compound  space group  case  theory  theoretical Eg^dir [eV]
CsKTe  #166  -  r²SCAN+D4  2.475
zinc-blende BeS  F-43m  -1% biaxial strain in the (110) plane  QSGW  7.804
Al3P2Sb  Imm2  -  HSE03  1.132
BaCaBeSb2  #36  at 0.5 GPa  HSE06  0.813
CaAlPO  #186  on the lattice of CaAlAsO  HSE06  3.846
KBaOH  P4/nmm  -  sX-LDA  1.540
Na2Mg2PSb  #99  -  GW (G0W0 from HSE06)  1.981
ScInPbBr6  #149  -  OFR2  2.554
Ga2BiSbO8  Immm  -  TASK  0.966
Rb2TaNbO6  R3m  on the lattice of K2TaNbO6  PBEsol  1.928
1T-HfS2  P-3m1  +2.4% uniaxial strain along [1-100]  rev-vdW-DF2  1.682
Ga4AlP2Sb3  #160  on the lattice of Ga4AlP2As3  HSE06  0.488